DFT results

We ran r2SCAN+rVV10 on Cs4Re6Se13 [#15] and found that its hull distance is 0.0 meV/atom, its energy of cohesion is 4.54 eV per atom, its density is 6.94 g cm⁻³ and its ΔEf with SOC is -0.770 eV per atom.